Calculated properties

orthorhombic MgCuF5 in Immm
functional: hybrid DFT (HSE06)
calculated band gap: 3.94 eV

orthorhombic SrHBr3 in Pna2_1
functional: r²SCAN+rVV10
nearest neighbours (H–Br): 1.50 Å
nearest neighbours (Sr–Br): 3.06 Å